DFT results

La₃RuAl in P1̄ by r2SCAN → states at the Fermi level 0.60 per eV per atom
Ti3Ta2Co2 in C2/m by r2SCAN → nearest neighbours (Ti–Co) 2.41 Å, nearest neighbours (Ta–Co) 2.58 Å